- Ba2Sr2RhAu [P-4m2]: r²SCAN (remark: doubtful: the cell and its end members may not have kept one structure) energy relative to the composition-weighted average of Sr4RhAu and Ba4RhAu in their P4/mmm forms 8.287 meV atom⁻¹